| Compound | Space group | Theory | Result |
|---|---|---|---|
| Sc2HfInC | P4/mmm | PBEsol | elastic constant C33 307.5 GPa; elastic constant C44 87.17 GPa; Drude plasma energy (mean over directions) 3.100 eV; Drude plasma energy (in the basal plane) 2.935 eV; Drude plasma energy (along c) 3.407 eV; resistivity times mean free path, ρλ (mean over directions) 20.87 10⁻¹⁶ Ω m² |
| SSe2TeTi2 | P3m1, #156 | rVV10 | elastic constant C33 44.26 GPa; elastic constant C44 7.59 GPa; Poisson's ratio (Hill average) 0.285 |
| HfTi5W2Zn4 | I4/mmm, #139 | PBEsol | elastic constant C33 170.5 GPa; elastic constant C44 75.99 GPa; Poisson's ratio (Hill average) 0.313; longitudinal speed of sound in a polycrystal 4.896 km/s; transverse speed of sound in a polycrystal 2.556 km/s; elastic Debye temperature 340.2 K |
| CuFMgTe | P4/nmm, #129 | HSE06 | elastic constant C33 116.5 GPa; elastic constant C44 1.64 GPa; Poisson's ratio (Hill average) 0.439; longitudinal speed of sound in a polycrystal 3.760 km/s; transverse speed of sound in a polycrystal 1.239 km/s; elastic Debye temperature 163.8 K |
| AsIrSr | P63/mmc, #194 | HSE06 | elastic constant C33 102.2 GPa; elastic constant C44 28.23 GPa; Poisson's ratio (Hill average) 0.317; longitudinal speed of sound in a polycrystal 4.082 km/s; transverse speed of sound in a polycrystal 2.114 km/s; elastic Debye temperature 247.0 K |
| KZn2AlO4 | I-42m | PBEsol | elastic constant C33 92.29 GPa; elastic constant C44 54.77 GPa; Poisson's ratio (Hill average) 0.326; longitudinal speed of sound in a polycrystal 6.112 km/s; transverse speed of sound in a polycrystal 3.106 km/s; elastic Debye temperature 448.4 K |
| CuSn3Sr | I4mm, #107 | PBEsol | elastic constant C33 89.46 GPa; elastic constant C44 19.90 GPa; Drude plasma energy (mean over directions) 5.110 eV; Drude plasma energy (in the basal plane) 6.019 eV; Drude plasma energy (along c) 2.428 eV; resistivity times mean free path, ρλ (mean over directions) 18.73 10⁻¹⁶ Ω m² |
| Al3CoRh2 | P-3m1, #164 | PBEsol | elastic constant C33 369.9 GPa; elastic constant C44 99.28 GPa; Drude plasma energy (mean over directions) 4.527 eV; Drude plasma energy (in the basal plane) 4.520 eV; Drude plasma energy (along c) 4.542 eV; resistivity times mean free path, ρλ (mean over directions) 17.03 10⁻¹⁶ Ω m² |